Computed values

Task: estimate the HSE06 result for Be₄CdTe₅ (space group I4̄m2, tetragonal).
Answer: theoretical direct gap E_g^dir 2.47 eV, mass density 5.30 g/cc and E_hull (compound itself excluded from the hull) 40 meV atom⁻¹

Q: What does r2SCAN give for Cu₃Mg₂O₆Sb (space group R3̄c, rhombohedral)?
A: The mass density is 5.34 g/cc, the E_hull (compound itself excluded from the hull) is -23 meV atom⁻¹ and the E_coh is 4.59 eV per atom.

Task: estimate the HSE06 result for Ba₄Bi₂O (space group I4mm, tetragonal).
Answer: theoretical VBM–CBM gap 1.07 eV

Task: estimate the r2SCAN+rVV10 result for the (170) surface of TaNbB (space group Cmcm).
Answer: surface energy γ 3.43 J m-2